r2SCAN+D4 predicts that Sb2TeS2 (Pnma) has a shear modulus of 10 GPa and a modulus of elasticity of 24 GPa.
r2SCAN gives TlO (R-3m) a ρ of 11.01 g/cm3, a decomposition energy (negative if stable) of 39 meV per atom and a cohesive energy per atom of 3.17 eV per atom.
r2SCAN gives tetragonal SrLa₃Mn₄Sn₄ (P4/nmm) an average volume per atom of 27 Å³/atom.
HSE06 predicts that Cs3SrBiZrTe3 (P21/c) has a calculated VBM–CBM gap of 1.9 eV.
r2SCAN+U predicts that triclinic LaGdCuTiO₆ (P1̄) has an average volume per atom of 12 Å³/atom.
r2SCAN+rVV10 gives rhombohedral AlGeSi₃Te (R3̄m) a ρ of 3.63 g/cm3, a decomposition energy (negative if stable) of 15 meV per atom and a cohesive energy per atom of 4.28 eV per atom.
r2SCAN+U gives alpha-MnTe₂O₅ a shear modulus of 28 GPa and a modulus of elasticity of 72 GPa.
r2SCAN gives the (110) surface of NiIr3 (Pm-3m) a surface formation energy of 2.6 J m⁻².
the Bethe-Salpeter equation (on r2SCAN's bands, from G0W0's gap) predicts that cubic TeSe₂O₆ (Pa3̄) (gap: G0W0) has a calculated energy of the lowest optically active exciton (with E_g from G0W0) of 3.48 eV.
r2SCAN+rVV10 predicts that orthorhombic AgTe (Pbca) has a ρ of 7.23 g/cm3, a decomposition energy (negative if stable) of 14 meV per atom and a cohesive energy per atom of 2.88 eV per atom. Experiment gives AgTe (empressite, Pnma) a density of 7.51 g/cm³ (298 K, specific gravity).
r2SCAN gives monoclinic Mg₈Ti₄O₇N₅ (C2/m) a photon-energy span of the optically clear window above the lowest-lying plasmon mode of 0.00 eV, a width of the spectral range with hyperbolic behavior of 1.45 eV, a chroma √(a*² + b*²) of 10, a CIE L* of 48, an a* of -5 and a b* (yellowness/blueness) of 9.
r2SCAN gives CaAg4Sb2 (R-3m) an average volume per atom of 22 Å³/atom.
r2SCAN predicts that cubic MgTiIr₂ (Fm3̄m) has an average volume per atom of 15 Å³/atom.
r2SCAN predicts that tetragonal Sm₃Ni₂B₂N₃ (I4/mmm) has a bulk modulus B_0 of 178 GPa.
r2SCAN predicts that SiO2 (I-42d) has a ρ of 2.23 g/cm3, a decomposition energy (negative if stable) of 6 meV per atom and a cohesive energy per atom of 6.47 eV per atom. In experiments on SiO2 (amorphous, quartz glass), the density is 2210 kg/m³, or 2.21 g/cm³ (293 K). In experiments on SiO2 (phase not stated), the cohesive energy is 6.25 eV per atom (from heats of formation and atomization).
r2SCAN gives tetragonal NaCd₉In₄ (I4/mcm) a magnetic moment per atom of 0.0 μ_B/atom.
r2SCAN predicts that Rh2Te (I4/mmm) has a bulk modulus B_0 of 170 GPa.
r2SCAN+rVV10 predicts that rhombohedral SiClF₃ (R3m) has a bulk modulus B_0 of 9 GPa.
r2SCAN predicts that orthorhombic CuInSeS (Pmm2) has a bulk modulus B_0 of 68 GPa.
r2SCAN predicts that cubic Be₃WN₄ (P4̄3m) has a mean longitudinal optical phonon energy ħω_LO of 111 meV, a high-frequency dielectric constant ε_∞ used in the polaron model of 5.82 and a total (electronic + ionic) dielectric constant used for polaron modeling of 12.1.
r2SCAN+rVV10 gives orthorhombic Ba₂ThTe₄ (Pbam) a ρ of 5.87 g/cm3, a decomposition energy (negative if stable) of 21 meV per atom and a cohesive energy per atom of 4.79 eV per atom.
r2SCAN gives rhombohedral ordered Sn₁.₅Ge₀.₅O₃ (R3) a bulk modulus B_0 of 33 GPa.
r2SCAN predicts that the (11-20) surface of Sn3Ta4O13 (R3) has a surface formation energy of 1.0 J m⁻².
PBEsol gives trigonal MgHfAgB₃ (P3̄m1) an electrical resistivity at 300 K of 12 μΩ cm.
r2SCAN predicts that trigonal Os₃PtCu (P3̄m1) has a magnetic moment per atom of 0.0 μ_B/atom.
r2SCAN predicts that cubic Li₂NiSi (F4̄3m) has a magnetic moment per atom of 0.0 μ_B/atom.
r2SCANh gives Pb4Sn2VSbO13 (P21) a calculated lowest direct bandgap of 2.56 eV, a ρ of 8.28 g/cm3 and a decomposition energy (negative if stable) of 37 meV per atom.
HSE06 with spin-orbit coupling gives orthorhombic Rb₃KSr₃Bi(CO₃)₄SF₃ (Pmm2) a difference between the minimum direct gap and the fundamental gap (HSE06+SOC) of 0.07 eV.
HSE06 gives tetragonal Pd₃Pt₅Se₈ (P4̄) a calculated VBM–CBM gap of 0.8 eV.
r2SCAN gives orthorhombic Cs₂Zn₅As₄ (Cmcm) a ρ of 5.82 g/cm3 and a decomposition energy (negative if stable) of 32 meV per atom.
Meep, on PBEsol gives orthorhombic HfTaGeAs₃ (Pmm2) (gap: HSE06, wavelength: 365, period: 100, width: 30, height: 150) a wire grid polarizer contrast ratio at 365 nm of 42.3 dB and a wire-grid transmittance T at λ = 365 nm of 62 %.
r2SCAN gives a (001) slab of tetragonal Sr₃YO₄ (I4/mmm) a surface formation energy of 0.4 J m⁻².